Simulation summary

| Crystal | System | Functional | Length of the new Cl-Zr bond in the product [Å] |
|---|---|---|---|
| (-111) crystal plane of beta-phase ZrF₄, as a surface | ligand transfer F* + CCl4 → Cl* + CFCl3, which hands Cl to a top Zr atom (originally bonded to 6 F), surface unit cell of 1.80 nm² | r2SCAN+rVV10 | 2.33 |